## AlH3(N(CH3)3) adsorbed on Al-terminated RuAl(100) precovered with 16.7 O per nm², lateral cell area: 1.07 nm²
rev-vdW-DF2 results
remark: the surface itself rearranges; the layer rearranges into a lower form than its reference; an adsorbed state may be short-lived; it may split as it lands; the layer has a lower arrangement that the search missed
Al–N bond distance in the adsorbate: 2.06 Å
C–N bond distance in the adsorbate: 1.48 Å
Al–H bond distance in the adsorbate: 1.61 Å

## hydroxyl-covered monoclinic HfO₂(001) with a bridging OH density of 7.6 × 10¹⁴ cm⁻², Hf atom (in C6H17HfN2O; bonded to 2 N and O, and to 3 O of the surface) of the adsorbed product of the step O-Hf(NEtMe)3* + H2O → O-Hf(NEtMe)2(OH)* + HNEtMe (earlier: Hf(NEtMe)4 binds at O-H and loses NEtMe as HNEtMe), surface coverage 0.95 nm⁻²
HSE06 ΔSCF on r2SCAN+rVV10 geometries results
remark: its lab check passed, but had no case like this; its calibration, in a metal, may not carry over; the product may have lower forms; less sure for a transition metal in a compound
Hf 4f7/2 BE (vs. E_vac of the adsorbate-free surface, one-point calibration to experiment): 20.82 eV

## Mo(110) with half a monolayer of O adsorbed at three-fold hollows in a (2×1) pattern, surface Mo atom (bonded to O and 10 Mo, and to F of the adsorbate; 1.1 Å below the adsorbate-free surface's top heavy atom) beside intact adsorbed SiF4, surface coverage 0.89 nm⁻²
r2SCAN on r2SCAN+rVV10 geometries results
remark: partly dissociated, with a bond stretched by over 18%; at best metastable, as a reacted form is lower
Bader charge on Mo in the ground state: 0.50 e
Q_Bader of Mo (final state, incl. core-hole charge): 0.07 e

## a rearranged form of bare β-Ga2O3(010), after adsorbing 5.1 HCl per nm², 1.37 nm² cell
r2SCAN+rVV10 results
remark: a rebuilt layer, which a real surface needn't reach
q_O from Bader analysis before modification, averaged over surface O that will bond to 1 added H: -1.26 e
Q_Bader (mean, after modification) of surface O bonded to 1 added H: -1.28 e
initial mean bond distance to back-bonded Ga neighbours, intact bonds, for surface O that takes up 1 added H: 1.880 Å
avg. O-Ga back bond length, modified surface, intact bonds, surface O with 1 added H: 1.888 Å

## gas-phase dipolar dissociation e⁻ + SiH → Si⁺ + H⁻ + e⁻
r2SCAN-D4//ωB97X-D3(BJ) results
remark: not checked against measurements
thermochemical reaction threshold ΔE(0 K): 10.62 eV

## Ru(0001) (clean surface), HfI4 adsorbed on a full inhibitor layer of ethanol (bound by EtOH → C2H5O* + ½ H2; 5.7 per nm²), slab cell with a surface area of 1.57 nm²
rev-vdW-DF2//r2SCAN+rVV10 results
remark: not checked against measurements; it binds more strongly between the inhibitors
ΔE_ads for the molecularly adsorbed state (negative = stable): -0.50 eV

## amorphous mixed oxide of indium, gallium and zinc in the atomic proportions 2:1:2, O atom (bonded to 2 In, 1 Ga and 1 Zn; 2.76 Å from the defect) at an O vacancy (charge 0; the missing O was bonded to 2 Ga and 1 Zn; nearest metals Ga at 1.4 Å, Ga at 1.7 Å, Zn at 2.0 Å, Zn at 3.0 Å and In at 3.2 Å)
r2SCAN results
remark: such values missed their lab check; a learned potential made the glass
oxygen-17 quadrupolar coupling C_Q: -2.69 MHz
quadrupole asymmetry parameter η: 0.85

## Mg-Si co-doped wurtzite AlN with 16.7% Mg and 16.7% Si on the cation sites, film orientation (0001), 0% biaxial strain, Al₃₂Mg₈Si₈N₄₈ simulation cell, one quasi-random structure
HSE06 on r2SCAN+rVV10 geometries results
remark: this method missed its lab check
calculated VBM–CBM gap (counting any defect levels): 4.3 eV

## SiO₂ on the (001) surface of Si₀.₇₅Ge₀.₂₅ constrained in plane to the silicon lattice, regular Si-Si bond (charge 0; 1.4 Å into the Si0.75Ge0.25 from the interface; nearest its centre are Si at 1.1 Å, Si at 1.1 Å and O at 2.2 Å) in a stack
PBEsol on HSE06 geometries results
remark: atoms' shifts narrowly missed their lab check; one small model of the interface; the alloy is an ordered stand-in; atoms move off their sites
defect-induced initial-state Ge 2p core-level shift for one atom 3.8 Å from the defect center: -0.01 eV
defect-induced initial-state O 1s core-level shift for one atom 4.0 Å from the defect center: 0.02 eV
defect-induced initial-state Si 2p core-level shift for one atom 4.0 Å from the defect center: -0.10 eV
defect-induced initial-state Si 2p core-level shift for one atom 4.2 Å from the defect center: -0.19 eV
defect-induced initial-state Si 2p core-level shift for one atom 4.3 Å from the defect center: -0.19 eV
defect-induced initial-state Si 2p core-level shift for one atom 4.4 Å from the defect center: -0.20 eV

## the aqueous cleavage of the Si-Si bond of SiH2-Si on an edge of a ten-atom cage cut from silicon and capped with H, as on a (100) face (a cluster model of silicon) by water, 3 further explicit waters, in pure water, an alternative to the lowest path found, associative path
PBE0-D3(BJ)/SMD//B3LYP-D4 results
remark: this method missed its lab check; rough, as a constrained structure stands in for a saddle
Δ‡G at 25 °C (greatest increase from the reactants or any preceding local minimum): 129.8 kJ/mol

## aqueous conversion of [Cu(C4H4O6)(H2O)3] (octahedral, doublet, ligand bound by 1 alcohol OH and 2 carboxyl O, protonated at alcohol O and coordinated alcohol O) to [Cu(C4H4O6)(H2O)5] (octahedral, doublet, ligand bound by 1 carboxyl O, protonated at alcohol O ×2), balanced by liquid water; ligand, in any protonation state: L-tartrate
ωB97M-V/SMD//B3LYP-D4 with 12 explicit outer waters and a learned potential's vibrations results
remark: not checked against measurements; unsure by about 10 kJ/mol
change in standard Gibbs free energy at 25 °C: 22.0 kJ/mol

## indium gallium oxide (amorphous, 1 In per 1 Ga), Ga atom (bonded to 4 O at 1.82 to 1.89 Å) (the lower in coupling of 2 such), quenched sample no. 1, free of defects
r2SCAN with semicore states results
remark: such values missed their lab check; a learned potential made the glass
quadrupole interaction constant C_Q of the ⁷¹Ga nucleus: -14.6 MHz

## beta-silicon nitride, carbon–carbon complex (C_N–C_Si), N site (3 × Si, 1.73–1.74 Å), q = -3
r2SCAN results
remark: such values missed their lab check; the frozen core may make Si's shifts 10 to 20% too large
initial-state Si 2p ΔBE referenced to the defect-free host (1 atom, distance to defect center 2.4 Å, algebraic minimum over 2 nonequivalent sites at that distance): -2.04 eV
initial-state ΔEB(Si 2p) w.r.t. perfect crystal (one atom at r = 2.4 Å from defect center, higher-valued of 2 site types at this r): -1.97 eV
Si 2p binding energy shift relative to defect-free bulk in the initial-state approximation (single atom 2.6 Å from the defect centre): -1.56 eV
Si 2p binding energy shift relative to defect-free bulk in the initial-state approximation (single atom 2.7 Å from the defect centre): -1.12 eV
Si 2p binding energy shift relative to defect-free bulk in the initial-state approximation (single atom 3.2 Å from the defect centre): -2.26 eV
Si 2p binding energy shift relative to defect-free bulk in the initial-state approximation (single atom 3.3 Å from the defect centre): -1.09 eV

## magnesia, osmium incorporated on the magnesium sublattice (Os_Mg), lowest-energy structure taken separately for each charge
DD-r2SCAN results
remark: not checked against measurements
V_rel (q = 0): 2.3 Å³
slope of the defect formation energy versus biaxial strain in the (001) plane (tensile positive) for charge state 0: -37 meV/%
dE_f/dε (uniaxial stress ∥ [110], tensile ε > 0, q = 0): -17 meV/%

## amorphous SiO2 with 4.1 Si-CH3 per nm², C atom (in a molecule with no bond to the surface; bonded to H, O and C) of intact adsorbed benzaldehyde, coverage 0.69 per nm²
HSE06 ΔSCF on r2SCAN+rVV10 geometries results
remark: its lab check passed, but had no case like this; one small patch, and a learned potential made the glass; at best metastable, as a reacted form is lower
C 1s BE (vs. E_vac of the adsorbate-free surface, one-point calibration to experiment): 292.01 eV

## hydroxylated m-ZrO₂(1̄11) with 2.3 terminal OH, 2.3 bridging OH and 2.3 adsorbed H₂O per nm², band of the Zr-O stretch of OH bonded to Zr (3 modes per cell), A_cell = 1.3 nm²
r2SCAN+rVV10 results
remark: such values missed their lab check in r2SCAN+rVV10; less sure, as it couples to atoms that were held
minimum harmonic wavenumber among the band's modes: 473 cm⁻¹
max. harmonic freq. in the band: 481 cm⁻¹